With r2SCAN+rVV10 on rescaled PBEsol geometries, we obtain for the surface step with line direction [1-10] on the (110) plane of Cu (Fm-3m) (obtained from the unreconstructed stepped (3 3 -1) surface with single-layer steps and 5.3 Å terraces) (remark: such dipoles came out smaller than the few measured ones) an electric dipole moment of one repeat length of step (positive for work function change ΔΦ < 0) of -0.034 D.

Calculations on the surface step with line direction [001] on the (110) plane of MoSi2 (C11b structure, unreconstructed, one layer high, from the vicinal (320) surface with terraces 11.3 Å wide) with DFT-PBEsol (remark: such dipoles came out smaller than the few measured ones) yield an electric dipole moment of one repeat length of step (positive for work function change ΔΦ < 0) of -0.514 D.

Calculations on the close-packed steps (A and B in turn) on the (0001) surface of Ru (P63/mmc) (unreconstructed, one layer high, from the vicinal (0 1 -1 12) surface with terraces 14.0 Å wide, mean of two alternating steps) with RPBE on rescaled PBEsol geometries (remark: such dipoles came out smaller than the few measured ones) yield an electric dipole moment of one repeat length of step (positive for work function change ΔΦ < 0) of 0.181 D.

Calculations on the open [11-2] step on the (111) surface of CoSi2 (fluorite structure, unreconstructed, terraces terminated by a complete Si-Co-Si trilayer, single-layer step, from vicinal (153) with terrace width 5.6 Å, third most stable edge termination in PBEsol at mid-range chemical potentials, lowest-coordinated atom 4-fold Co, Si deficit of 1 per period relative to bulk plus terraces) with LDA on rescaled PBEsol geometries (remark: such dipoles came out smaller than the few measured ones) yield an electric dipole moment of one repeat length of step (positive for work function change ΔΦ < 0) of 0.633 D.